PBE0@PBE predicts that the AlB2GaN4 (11-20) surface [P3m1] (7.2 Å thick layer) has an electron affinity of 2.13 eV.
PET-OMat-S (machine-learned potential) predicts that a neutral interstitial H atom in hafnium nitride (HfN) [I4/mmm] (32-atom supercell at -1% equibiaxial strain parallel to (001), Hf-rich growth conditions) has an E_form of 1.51 eV.